- BaSrBiTaO6 (Cm): GGA-PBEsol (remark: doubtful: the cell and its end members may not have kept one structure) mixing energy relative to Ba₂BiTaO₆ and Sr₂BiTaO₆ in the C2/m structure 4.301 meV atom⁻¹